| Crystal | Symmetry | System | Functional | Result |
|---|---|---|---|---|
| SrCu2Si2 | I4/mmm | at 16 GPa | v2-sregTM | D(E) averaged from about 0.2 eV below to about 0.2 eV above E_F 0.297 states/eV per atom |
| TaIr₅ | C2/m | - | DFT-LDA | ΔE_f -0.37 eV atom⁻¹ |